Calculated properties

Within DFT (PBEsol), a (001)-oriented film of Sn2CaTe3 (film thickness ~13 Å, {110}-oriented with respect to the parent cubic axes, S in place of the outermost Te) is found to have a calculated band gap of 0.73 eV.
A neutral As vacancy in Nb4AsP3 (Pc) (32-atom cell, from the pure elements) was studied in MACE-MPA-0 (machine-learned potential), where its formation energy equals 2.71 eV.
Within r2SCAN+D3(BJ)-ATM, a neutral Nb vacancy defect (v_Nb) in NbTeBr3 (P2/c) (40-site supercell, all Δμ = 0 relative to the elemental phases) (remark: doubtful: it includes the strain energy of another functional's geometry) is found to have a formation energy of 3.93 eV.
Within hybrid DFT (HSE06), a (001)-oriented surface of RaPo (Fm-3m) (film thickness 14.6 Å) is found to have a calculated lowest direct band-gap energy E_dir of 2.261 eV.
Within hybrid DFT (HSE06), a (010)-oriented surface of InSeO3F (P21/m) (film thickness 10.2 Å) is found to have a calculated lowest direct band-gap energy E_dir of 5.119 eV.
A (110)-oriented surface of SnInAu (F-43m) (film thickness 4.7 Å) was studied in hybrid DFT (HSE06), where its calculated band gap equals 0.00 eV.
AlMoSr4O8 (Cmmm) was studied in PBEsol+DMFT, where its long-time d-shell moment in the paramagnet (maximum over sites) equals 0.846 μ_B and its largest unscreened (instantaneous) d-shell local moment equals 1.635 μ_B.
A (100)-oriented surface of PbO2 (Pnma) (film thickness 4.1 Å) was studied in WC, where its specific surface energy equals 0.58 J/m^2.
A (001)-oriented surface of CoZr3Ge2 (Pnma) (film thickness 5.2 Å) was studied in DFT (LDA), where its E_vac − EF equals 4.16 eV.
LaCoSb2 (P4/nmm) was studied in DFT (PBEsol), where its DOS near EF (about ±0.2 eV) equals 0.596 states/eV per atom, its spin polarization near the Fermi level equals 13.34 % and its largest on-site spin moment equals 0.818 μ_B.
Sn5Si6Ge (P1) was studied in DFT (PBEsol), where its calculated band gap equals 0.00 eV.
Within DFT (PBEsol), W substituting for Mo in CaMo2O4 (Imma) (1 in 8) (remark: doubtful: the cell isn't fully relaxed) is found to have a net μ_spin per cell of 0.032 μ_B and a largest on-site spin moment of 1.185 μ_B.
A (10-10) film of TiPdIn (about 8 Å thick, with Mg for the outermost In) was studied in DFT (r2SCAN), where its calculated band gap equals 0.00 eV.
Within hybrid DFT (HSE06), Mg-site Ca (Ca_Mg) (site 2 of 2) in WZnMg2O6 (R3) (substitution level 1/8) is found to have a calculated maximum gap around the Fermi energy of 4.517 eV and a calculated E_gap (HOMO-LUMO) of 4.517 eV.
The (100) surface of RbMgMnCl6 (C2) (13.0 Å film) was studied in HSEsol, where its largest on-site spin moment equals 3.848 μ_B.
Pt substituting for In in InTe (Fm-3m) (1 in 16) was studied in vdW-DF-C09, where its DOS near EF (about ±0.4 eV) equals 0.429 states/eV per atom.
Al2NiSr (R3m) was studied in HSEsol, where its DOS near EF (about ±0.4 eV) equals 0.458 states/eV per atom.
A neutral Bi vacancy defect (v_Bi) in Bi2MgTe4 (R-3m) (28-site supercell, all Δμ = 0 relative to the elemental phases) was studied in r2SCAN+D3(BJ)-ATM (remark: doubtful: it includes the strain energy of another functional's geometry), where its formation energy equals 3.04 eV.
Within hybrid DFT (HSE06), Ag2TlInS4 (I-4) is found to have a calculated band gap of 0.99 eV.
Within MS0, the (11-20) surface of NdTlSe2 (R-3m) (4.2 Å film) (remark: not the ground state) is found to have a total magnetic moment per atom of 0.75 μ_B/atom.
Within DFT (LDA), PtSnS2Se2 (C2/m) is found to have a conduction-band effective mass of 0.69 m_0.
Within DFT (PBEsol), Al2Ru3Ti (Cmmm) is found to have a lowest ω_opt(Γ) (< 0 if imaginary) of 134.2 cm⁻¹.
RuBiF6 (R-3) was studied in PBEsol+DMFT, where its long-time d-shell moment in the paramagnet (maximum over sites) equals 1.242 μ_B and its largest unscreened (instantaneous) d-shell local moment equals 1.456 μ_B.
Zn2Au2PdNi3 (Fmmm) was studied in DFT (r2SCAN) (remark: doubtful: the cell and its end members may not have kept one structure), where its energy of mixing ΔE_mix (reference states: Ni2AuZn and Pd2AuZn, both in space group P4/mmm) equals 22.25 meV per atom.
C substituting for S (site 3 of 3) in Ta2PdS6 (C2/m) (1 in 18) was studied in r2SCAN+D3(BJ), where its DOS near EF (about ±0.4 eV) equals 0.205 states/eV per atom.
Within SevenNet-0 (machine-learned potential), neutral Cu on the Al site (Cu_Al) in Al3Cu2PdZr3 (P31m) (27-site supercell, all Δμ = 0 relative to the elemental phases) is found to have a formation energy of 1.07 eV.
RuCoAl2 (P4/mmm) was studied in AM05, where its DOS near EF (about ±0.4 eV) equals 0.726 states/eV per atom.
The (111) surface of AuCu3-type YTl3 (Pm-3m) (8.1 Å film) was studied in DFT (LDA), where its E_vac − EF equals 4.09 eV.
A neutral Pd vacancy defect (v_Pd) in Zn3PdBa4 (Pmm2) (32-site supercell, all Δμ = 0 relative to the elemental phases) was studied in hybrid DFT (HSE06) (remark: doubtful: it includes the strain energy of another functional's geometry), where its formation energy equals 1.81 eV.
Within SevenNet-0 (machine-learned potential), PtRh2Ir (R-3m) is found to have an atomic volume of 14.7 A^3/atom.
Within HSE06+D3(BJ), a sheet of Sn2S3Te (Pmc21) (1 layer) is found to have a calculated band gap of 0.52 eV.
Within PET-OMat-S (machine-learned potential), SrPtGa3 (I4mm) is found to have a bulk modulus of 67 GPa.